Calculated properties

[ωB97M-V/SMD//B3LYP-D4 with 12 explicit outer waters and a learned potential's vibrations] the aqueous conversion of [Cu(C6H5N3)2(H2O)2]⁺ (tetrahedral, singlet, ligand bound by 2 ring N, protonated at ring N ×2) to [Cu(C6H5N3)2]⁺ (linear, singlet, ligand bound by 2 ring N, protonated at ring N ×2), balanced by liquid water; ligand, in any protonation state: benzotriazole (remark: not checked against measurements; unsure by about 10 kJ/mol): standard Gibbs energy change at 25 °C = 25.0 kJ/mol
[DFT (r2SCAN)] Ti (No. 194), Ni diffusing by the vacancy mechanism, Ti-site substitutional–vacancy pair, vacancy also on the Ti site (remark: this method missed its lab check on differences between solutes; a lower path may be missing): activation energy of diffusion with equilibrium vacancies = 3.08 eV, activation energy of diffusion at a fixed vacancy concentration = 0.74 eV
[CCSD(T)//ωB97X-D3(BJ)] gaseous MoF5(SH), name: pentafluoro(sulfanyl)molybdenum (remark: not checked against measurements; a large triples correction): vertical electron affinity = 3.33 eV, anion vertical detachment energy = 4.45 eV
[HISS] near-interfacial V_Si center in a HfO₂-on-Si(001) stack, 4.6 Å into the Si from interface 2, the lower (001) face of Si against HfO2, at a site bonded to 4 Si (remark: one site in one model; a metastable level in HSE06; the same calculation in HSE06 missed its lab check): transition level above valence band of Si (+1/0) = 0.19 eV
[LAK on r2SCAN geometries] a-In–Ga–Zn–O with cation ratio In:Ga:Zn = 2:3:1, Ga atom (bonded to 5 O at 1.85 to 2.09 Å), pristine structure from quench run 7 (remark: such values missed their lab check; a learned potential made the glass): quadrupole coupling C_Q of ⁷¹Ga = -22.2 MHz
[hybrid DFT (HSE06)] InAl₃P₄ (No. 215), Ru_Al defect, chemically ordered alloy (remark: a charge may not be stable): lowest stable charge = -2 e
[LAK on r2SCAN geometries] a-In–Ga–Zn–O with cation ratio In:Ga:Zn = 1:3:2, In atom (neighbours O at 2.05, 2.11, 2.13 and 2.22 Å; nearest metal Ga at 3.11 Å; 2.06 Å from the defect) at an O vacancy with one H 2.4 Å away (charge 0; as H on metal; the missing O was bonded to 2 In, 1 Ga and 1 Zn; the metals nearest to the vacant site are In at 2.0 Å, In at 2.1 Å, Ga at 2.2 Å, Zn at 2.5 Å and Zn at 3.6 Å) (remark: a learned potential made the glass; this form is never the stable one in HSE06): net s spin on the atom (in its PAW sphere) = 0.023 electrons, net p spin on the atom (in its PAW sphere) = 0.021 electrons, net d spin on the atom (in its PAW sphere) = 0.006 electrons
[optB88-vdW//rev-vdW-DF2] the reaction cyclo[C(CH3)(SiCl)CHCHCHCH]* → (MeCp)* + SiCl* on Si-terminated HfSi(210) (axes b < c < a) (remark: the same calculation in rev-vdW-DF2 missed its lab check; a lower path, on which other bonds change too, may exist): activation barrier from the adsorbed reactant = 0.62 eV
[DFT (r2SCAN)] zircon (ZrSiO₄), La_Zr–V_O pair, charge +1, atom: Zr with 7 O at 2.05 to 2.41 Å, 2.5 Å from the defect: Bader charge of Zr (ground state) = 2.73 e, change in the Bader charge of Zr (from the perfect crystal) = -0.02 e
[rev-vdW-DF2//r2SCAN+rVV10] adsorbate-free MgO(100), reaction Mg(dmae)2* + 2 H* (on O) → Mg vacancy holding 2 H + Mg(dmae)2(g) (dmae = 2-dimethylaminoethoxide) at a top Mg atom (originally bonded to 5 O), 1.41 nm² supercell (remark: not checked against measurements; a state may be metastable; crowded by its periodic images): desorption energy of the etch product = 3.02 eV
[LC-ωPBE-D3(BJ)/SMD//B3LYP-D4] combined attack of HF and H₃O⁺ in water that cleaves the Hf–N bond of the oxidized hafnium nitride surface model HfF₃-NHHf(OH)₃, explicit solvation by 3 extra waters, 1 molar etchant in preassociated form, bond from metal to entering group formed first (remark: this method missed its lab check; includes the metal's uptake of water; the metal may hold too few waters; forms with a further bridge, which can be much lower, were left out): Gibbs energy of the reactant complex relative to the separated reactants (25 °C) = -233.8 kJ/mol, Gibbs energy of the first transition state relative to the separated reactants (Hf-F forms, 25 °C) = -199.2 kJ/mol, Gibbs energy of the intermediate relative to the separated reactants (with the bond whole and a new group other than water on the metal, 25 °C) = -266.6 kJ/mol, Gibbs energy of the second transition state relative to the separated reactants (Hf-N breaks, 25 °C) = -210.7 kJ/mol, Gibbs energy of the product complex relative to the separated reactants (25 °C) = -348.2 kJ/mol
[HSE06 ΔSCF on r2SCAN geometries] a-InGaZnO₄ at a low density of 5.53 g/cm³, Ga atom (with a share of the trapped electrons; neighbours O at 1.87, 1.90 and 1.93 Å; nearest metal In at 2.72 Å; 1.76 Å from the defect) at an O vacancy (charge 0; the missing O was bonded to 2 In and 2 Ga; nearest metals Ga at 1.8 Å, In at 1.9 Å, Ga at 2.4 Å, In at 2.6 Å and Ga at 3.4 Å) (remark: not checked against measurements; a learned potential made the glass): core-level Ga 2p binding-energy shift (relative to its element's mean in the defect-free film) = -0.97 eV
[RPBE//rev-vdW-DF2] SiH₂CH₃ adsorbed on Ni/Si-terminated NiSi(111) precovered with 1.3 iPr-amd per nm², 1.54 nm² cell, iPr-amd: N,N'-diisopropylacetamidinate (remark: the same calculation in rev-vdW-DF2 missed its lab check on clean surfaces): formation energy (against CH4(g), SiH4(g) and H2(g)) = 0.42 eV
[HSE06 on r2SCAN geometries] amorphous In-Zn-O with In:Zn = 2:1, Zn atom (bonded to 4 O and 1 H; to 5 O without the defect; 2.15 Å from the defect) at an O vacancy holding one H (charge -1; as H on metal; the missing O was bonded to 2 In and 2 Zn; nearest metals Zn at 1.8 Å, In at 1.8 Å, Zn at 2.3 Å, In at 2.3 Å and Zn at 3.3 Å) (remark: such values missed their lab check; a learned potential made the glass; the structure isn't a minimum in HSE06; it may ionize in a larger cell; metals trap two of the electrons, and in HSE06 such forms are almost never as stable as charge +1): quadrupole coupling C_Q of ⁶⁷Zn = 24.8 MHz
[binary-encounter-Bethe (BEB) theory on Hartree-Fock orbitals with an ωB97M-V threshold] gaseous NClBr2, name: dibromochloroamine (remark: this method missed its lab check): peak total electron-impact ionization cross section = 12.3 Å²
[DFT (r2SCAN)] baddeleyite-type HfO₂, S_O–Hᵢ pair, global-minimum configuration found for each charge state (remark: not checked against measurements): relaxation volume (charge +1, Fermi level at the valence band top) = 3.9 Å³, relaxation volume (charge +1, Fermi level at the conduction band bottom) = 4.7 Å³, slope of the formation energy with tensile biaxial strain in the (001) plane (charge +1, Fermi level at the valence band top) = -294 meV/%, slope of the formation energy with tensile strain under uniaxial stress along [100] (charge +1, Fermi level at the valence band top) = 7 meV/%